GaP in F-43m, Cu on Ga's site at the P core of the 30° Shockley partial, Burgers vector 1/6⟨112⟩, line along ⟨110⟩, glide plane (111), core structure: glide set, with its core atoms paired along the line, one defect per 15.4 Å of line by dielectric-dependent r2SCAN hybrid on r2SCAN geometries (remark: the same calculation in r2SCAN missed its lab check in Si; includes the potential of a charged line, which depends on the cell) -> Eb to the dislocation (q = -2, Eb > 0 attractive) 0.74 eV
zinc-blende SiC, Au incorporated on the Si sublattice, 3C polytype, charge -1, spin 1, about C3v symmetry, nucleus: C with 3 Si at 1.81 to 1.82 Å and 1 Au at 2.11 Å, 2.11 Å from the atom with the most spin by DD-PBE0 on HSE06 geometries (remark: the ground state is unsure) -> carbon-13 contact hyperfine coupling -3.50 MHz, anisotropic ¹³C HFC A_aniso (A∥ = A_iso + 2A_aniso) -1.36 MHz, local spin population from Voronoi analysis 0.040 electrons
amorphous indium zinc oxide with an atomic In:Zn ratio of 2:1, In atom (bonded to 6 O; 2.94 Å from the defect) at interstitial H (charge -1; as a hydroxyl; nearest metals Zn at 2.4 Å, In at 2.6 Å, In at 2.7 Å, Zn at 2.8 Å and In at 2.9 Å) by r²SCAN (remark: not checked against measurements; a learned potential made the glass; it may ionize in a larger cell; metals trap two of the electrons, and in HSE06 such forms are almost never as stable as charge +1; includes a lasting rearrangement of the glass; without the cell's charged background, about 0.2 eV higher per unit of positive charge; with the core hole its sign may differ) -> initial-state In 1s core-level binding energy shift relative to the In average in the defect-free film 0.04 eV, defect-induced initial-state shift in the In 1s binding energy of the same atom 0.34 eV
aqueous ligand substitution [WO(OH)3(H2O)2] + H4SiO4 → [WO(H3SiO4)(OH)2(H2O)2] + H2O, ligand, in any protonation state: silicate by ωB97M-V/C-PCM//B3LYP-D4 with no outer waters (remark: not checked against measurements, and ωB97M-V/SMD's mean absolute error on binding constants is 9.3 log units) -> base-10 logarithm of the equilibrium constant at 25 °C 3.0
C in #227, substitutional Mg, neutral, 2 unpaired electrons by HSE06 (partly with r2SCAN force constants) + T-matrix and Boltzmann transport (remark: the same calculation in r2SCAN missed its lab check; leaves out scattering by the defect's spin or reorientation; rough, as its spin state depends on the k-points; rough, as a distortion around the defect is nearly unstable) -> phononic thermal conductivity at room temperature with 1 × 10¹⁷ defects per cubic centimeter 2530 W m⁻¹ K⁻¹, κ_lat(300 K) at a defect concentration of 1×10¹⁸ cm⁻³ 2150 W m⁻¹ K⁻¹, lattice thermal conductivity (LTC) with 1 × 10^19 defects/cm^3 at room temperature 1160 W m⁻¹ K⁻¹, lattice thermal conductivity at room temperature for a defect concentration of 1 × 10²⁰ cm⁻³ 313 W m⁻¹ K⁻¹
added oxygen atom in amorphous Cu50Zr50, in one cell, at the highest saddle of the easiest endless path, with nearby atoms Zr 1.98, Zr 2.03, Zr 2.05 Å away by r²SCAN (remark: a learned potential made the glass) -> q_Bader(O) -1.35 e, O partial volume (approx.) 9.6 Å3, change in net moment of the cell on inserting oxygen -2.69 μB, maximum host-atom displacement (Cu atom) 0.51 angstrom
gas-phase formation of Mo(OH)2F4 and HF from Mo(OH)F5 and H2O by protonolysis by transition-state theory with Eckart tunneling on ωB97M-V//ωB97X-D3(BJ) (remark: this method missed its lab check on rates) -> log10 of the high-pressure-limit rate constant (cm³ molecule⁻¹ s⁻¹) at 100 °C -21.9, log10 of the high-pressure-limit rate constant (cm³ molecule⁻¹ s⁻¹) at 200 °C -20.4, log10 of the high-pressure-limit rate constant (cm³ molecule⁻¹ s⁻¹) at 300 °C -19.4, log10 of the high-pressure-limit rate constant (cm³ molecule⁻¹ s⁻¹) at 400 °C -18.6
amorphous indium gallium oxide with an atomic In:Ga ratio of 1:5, O atom (neighbours Ga at 1.86 Å (which has 4 O), Ga at 1.92 Å (5 O), In at 2.05 Å (5 O)), defect-free, quenched sample 1, 1 eV broadening, energy scale calibrated to ZnO's measured peak by r2SCAN with a full core hole (remark: not checked against measurements; a learned potential made the glass) -> O K-edge absorption cross section at the 1st of 5 peaks 0.86 Mb, O K-edge XAS intensity at the top of peak 2 of 5 (as a cross section) 0.84 Mb, O K-edge absorption cross section at the 3rd of 5 peaks 0.86 Mb, photoabsorption cross-section σ at O K-edge peak 4 of 5 0.67 Mb, photoabsorption cross-section σ at O K-edge peak 5 of 5 0.45 Mb
amorphous HfO2 with 6.7 OH per nm², surface O atom (bonded to H and 3 Hf; donating an H bond to Cl; 2.5 Å below the adsorbate-free surface's top heavy atom) beside intact adsorbed SiMeCl3, coverage 0.84 per nm² by r2SCAN ΔSCF on r2SCAN+rVV10 geometries (remark: its lab check passed, but had no case like this; one small patch, and a learned potential made the glass; at best metastable, as a reacted form is lower; a bond of the surface opens) -> EB(O 1s) (adsorbate-free surface E_vac = 0, calibrated to one experimental line) 536.76 eV, O 1s CLS relative to the substrate component 2.41 eV, O 1s CLS in the initial-state approximation, relative to the substrate peak 1.59 eV, ΔBE_final(O 1s) vs. substrate peak 0.82 eV
the reaction SiHCl3* → SiHCl2* + Cl* on Ni-terminated δ-Ni2Si(100) (axes b < a < c) precovered with 13.4 Si per nm², 1.05 nm² cell by RPBE//rev-vdW-DF2 (remark: the surface itself rearranges) -> reverse activation barrier from the separately adsorbed products 2.02 eV
lone H ad-atom on V(110) by GGA-PBEsol -> adatom–V bond length (shortest) at the lowest-barrier diffusion transition state 1.80 angstrom, adatom z coordinate at the saddle point of the easiest hop, with the clean surface's topmost atom at z = 0 1.24 angstrom, Bader charge in the transition state (TS) of the easiest hop -0.53 e, magnitude of the adatom's Hirshfeld spin moment at the transition state of the lowest-barrier hop 0.00 μB
sapphire (Al2O3), F incorporated on the O sublattice complexed with an O-site vacancy, net spin 0 μB at charge +3 and 1 μB at charge +2, in a metastable form at charge +2 by r²SCAN (remark: the pair isn't bound at some charges; from an extrapolated curve; such barriers missed their lab check, and real ones can be far lower) -> classical thermal barrier for electron capture from the 1D configuration-coordinate model, starting charge state +3 1.35 eV